{"formula": "a-Ga-Zn-O (cation ratio Ga:Zn = 1:5)", "case": "O atom (bonded to 3 Zn at 1.88 to 1.90 Å), defect-free quenched configuration #5", "xc": "LAK on r²SCAN geometries", "remark": "such values missed their lab check; a learned potential made the glass", "¹⁷O quadrupole coupling constant (C_Q) [MHz]": 3.47}
{"formula": "fluorite CaF2", "case": "Cl(i) defect", "xc": "r²SCAN", "remark": "the guest may have taken a host atom's site", "QTAIM charge of the Cl atom with the defect in the +3 charge state [e]": 1.25}
{"formula": "[B(H2PO4)2(OH)(H2O)](aq)", "case": "tetrahedral, singlet, ligand bound by 2 phosphoryl O, protonated at phosphoryl O ×4; ligand, in any protonation state: phosphate", "xc": "B3LYP-D4/C-PCM with no outer waters", "computed B–O(P=O) bond length [Å]": 1.474, "B–OH bond length [Å]": 1.408, "length of the B–O(aqua) bond [Å]": 1.563}
{"formula": "non-crystalline In–Ga–Zn oxide with [In]:[Ga]:[Zn] = 2:3:1", "case": "O atom (neighbours Ga at 1.88 Å (which has 4 O), Zn at 1.94 Å (4 O), In at 2.33 Å (5 O); 1.53 Å from the defect) at an O vacancy (charge +2; the missing O was bonded to 2 In, 1 Ga and 1 Zn; nearest metals Ga at 1.7 Å, Zn at 2.1 Å, In at 2.4 Å, In at 2.5 Å and In at 3.5 Å), broadening width 1 eV, energies corrected to reproduce the experimental peak in ZnO", "xc": "r²SCAN with half a core hole", "remark": "such values missed their lab check; a learned potential made the glass; includes a lasting rearrangement of the glass", "O K-edge onset energy (σ = 0.25 Mb) [eV]": 531.51, "E_centroid (O K-edge XAS, 528–548 eV) [eV]": 538.04, "position of the 1st of 3 absorption peaks at the O K edge [eV]": 534.3, "position of the 2nd of 3 oxygen K-edge absorption peaks [eV]": 535.9, "oxygen K-edge NEXAFS peak position (3rd peak out of 3) [eV]": 540.8}
{"formula": "the reaction Si3H8* → SiH3SiH2SiH2* + H* on Co/Si-terminated CoSi(100) precovered with 8.5 Cl per nm²", "case": "1.17 nm² cell", "xc": "rev-vdW-DF2", "remark": "this method missed its lab check on clean surfaces' barriers; the surface itself rearranges; the layer rearranges into a higher form than its reference, and a lower one may exist", "reverse activation energy relative to the separately adsorbed products [eV]": 0.33, "transition-state level on the energy profile, with the gas-phase reactant as zero [eV]": 0.54}
{"formula": "hydroxylated α-Al2O3 (0001) with a bridging OH density of 15.3 nm⁻²", "case": "reaction O-H* + O-W(NtBu)2(NMe2)* → (O)2W(NtBu)2* + HNMe2 (later ligand exchange; following O-H* + W(NtBu)2(NMe2)2 → O-W(NtBu)2(NMe2)* + HNMe2; the grafted W is bonded to one O and two OH of the surface), 1.37 nm² supercell", "xc": "r²SCAN+rVV10", "ZPE correction to Ea [eV]": -0.11}
{"formula": "Ta(N(CH3)2)4(NH3)* ⟶ Ta(N(CH3)2)3(NH3)* + N(CH3)2* at the N-terminated ε-phase TaN(10-11) surface", "xc": "harmonic transition-state theory on optB88-vdW//rev-vdW-DF2", "remark": "the same calculation in rev-vdW-DF2 missed its lab check on barriers", "log10(kf/s⁻¹) at 200 °C": 11.1, "log10(kf/s⁻¹) at 300 °C": 11.6, "log10(kf/s⁻¹) at 400 °C": 12.0, "log10 kb (s⁻¹ per site, unit coverages) at 300 °C": -9.3}
{"formula": "ZrO2 on Al2O3 (both amorphous)", "case": "Zr atom (bonded to 5 O at 2.09 to 2.22 Å and 1 Al at 3.03 Å; 2.0 Å from the defect's centre; 0.9 Å into the amorphous ZrO2 from the interface) at an O vacancy (charge -1; spin moment 1 μB; 0.1 Å into the amorphous Al2O3 from the interface) in a stack", "xc": "r²SCAN ΔSCF on HSE06 geometries", "remark": "atoms' shifts narrowly missed their lab check; one small model of the interface; the mean of any spin-split line", "Zr 3d CLS vs. the same atom with the defect absent [eV]": -1.74}
{"formula": "uncovered (111) face of palladium", "case": "surface Pd atom (bonded to 9 Pd, and to Si of the adsorbate; 0.1 Å above the adsorbate-free surface's top heavy atom; Pd-Pd 2.73 to 2.80 Å, Pd-adsorbate Si 2.61 Å) beside reacted SiH2Cl2 (split into Cl2Si (on Pd) and 2 × H (on Pd)), adsorbed at an areal density of 0.95/nm²", "xc": "r²SCAN ΔSCF on r²SCAN+rVV10 geometries", "remark": "its lab check passed, but had no case like this; other products may be lower", "EB(Pd 3d5/2) (EF = 0, calibrated to one experimental line) [eV]": 335.11, "Pd 3d5/2 chemical shift referenced to the substrate's own Pd 3d5/2 line [eV]": 0.02, "initial-state Pd 3d5/2 chemical shift referenced to the substrate signal [eV]": -0.24, "final-state (screening) contribution to the Pd 3d5/2 binding energy shift from the substrate line [eV]": 0.26}
{"formula": "Cd in place of Zn at the 180° domain wall on (21-30) in wurtzite ZnO", "case": "an IDB* with a kink every 2½ cells, whose step moves those kinks, charge 0, one defect per 89 Å² of wall", "xc": "r²SCAN+rVV10", "remark": "not checked against measurements", "Ea for the wall step through the defect, easier direction [eV]": 0.414, "ΔE‡ of the domain-wall step through the defect, harder direction [eV]": 0.416, "highest overall energy barrier for domain-wall motion past the defect in the easier direction [eV]": 0.569, "largest overall uphill energy for the domain wall to get past the defect, harder of the two directions [eV]": 0.605, "pristine-wall migration barrier for the same area of wall [eV]": 0.491}
{"formula": "gas-phase ion-pair formation e⁻ + ScCl2(NEtMe) → ScCl(NEtMe)⁺ + Cl⁻ + e⁻", "xc": "CCSD(T)//ωB97X-D3(BJ)", "remark": "not checked against measurements", "Eth (thermochemical, 0 K) [eV]": 7.59}
{"formula": "polar o-ZrO2 co-doped on the cation sublattice with La (6.25%) and Nb (6.25%)", "case": "film constrained in plane to the (001) net of the polar phase, biaxially strained by 0%, own lowest-energy orientation, alloy modeled by one Zr28La2Nb2O64 SQS", "xc": "r²SCAN+rVV10", "CN_eff(La)": 6.9, "average first-shell bond length of La [Å]": 2.377, "CN_eff(Zr)": 6.7, "average first-shell bond length of Zr [Å]": 2.147, "CN_eff(Nb)": 6.3, "average first-shell bond length of Nb [Å]": 2.039}